## NiTiSi2 (Pmn2_1), (100) surface, 3.8 Å film
r²SCAN+rVV10 results
remark: doubtful: it includes the strain energy of another functional's geometry
surface energy: 1.76 J/m²

## PbZr3Hf2 (P-6m2), neutral zirconium self-interstitial (Zr_i), 24-atom cell
GGA-PBEsol results
density of states within about 0.4 eV of the Fermi level: 0.921 states/eV per atom

## hexagonal cadmium sulfide
GGA-PBE results
remark: doubtful
static dielectric constant: 10.0
experiment: static permittivity = 8.7 (wurtzite, 298 K, clamped)

## Mo3WSe3Te5 (P3m1), substitutional bismuth on the tellurium site (BiTe) (site 1 of 5), 1 in 15
LDA results
remark: doubtful: it includes the strain energy of another functional's geometry
substitution energy: 1.28 eV

## GaB2P3 (I-4m2), Si substituting for P (next to 2 B), 1 in 15
MACE-MPA-0 (machine-learned potential) results
substitution energy: 0.82 eV

## InSc2N3 (P-3m1)
r²SCAN results
theoretical band gap: 1.43 eV

## MgZnAl4O8 (P1), Sn substituting for Al (site 4 of 4), 1 in 8
PET-OMat-S (machine-learned potential) results
substitution energy: 4.63 eV

## Ba2SnPbO6 (I4/m), (100) surface, 5.9 Å film
r²SCAN results
surface energy: 0.92 J/m²

## TcReO6 (P4/mmm)
GGA-PBEsol results
lattice constant a: 5.296 Å
lattice constant c: 3.745 Å

## Cd5MgSe6 (P3m1)
GGA-PBEsol results
theoretical widest gap near the Fermi level: 0.736 eV
theoretical gap between filled and empty levels: 0.736 eV

## Cd6Mg2Se4Te3S (Cm)
MACE-MPA-0+D3(BJ) (machine-learned potential) results
bulk modulus: 43 GPa

## GaRhTh (P-62m)
r²SCAN results
theoretical band gap: 0.00 eV